Task: estimate the r2SCAN+rVV10 result for polar orthorhombic HfO$_2$ with Ti substituting for 12.5% of the cations ((111) film at +2% biaxial strain, one quasi-random Hf28Ti4O64 cell, uniform polarization reversal with the polar and spacer layers swapping roles).
Answer: average relative displacement of anions and cations on polarization reversal 0.455 Å and path-averaged effective charge of an anion -1.91 e